Computed values

| crystal | system | functional | remark | ΔH_298K for the reaction [eV] |
|---|---|---|---|---|
| the reaction Rh(CH2CHCHCH2)Cp(g) + 9 (CH3)2NNH2(g) → Rh(s) + 9 CH3NCH2(g) + 9 HCN(g) + 29/2 H2(g) | - | ωB97M(2) with measured sublimation enthalpies | the same calculation in ωB97M-V missed its lab check | 10.67 |
| reaction Ru(acac)3(g) + 9 NH3(g) → Ru(s) + 9 HCN(g) + 6 CO(g) + 39/2 H2(g) | acac: acetylacetonate | ωB97M(2) with measured sublimation enthalpies | the same calculation in ωB97M-V missed its lab check | 21.46 |
| reaction 2 MoOCl3(g) + Si2H6(g) → Mo(s) + MoO2Cl2(g) + 2 SiCl2(g) + 3 H2(g) | - | ωB97M-V with measured sublimation enthalpies | this method missed its lab check | -1.10 |
| reaction Ir(CH2CHCH2)3(g) + 21/2 O2(g) → Ir(s) + 9 CO2(g) + 9/2 H2(g) + 3 H2O(g) | - | ωB97M-V with measured sublimation enthalpies | this method missed its lab check | -45.65 |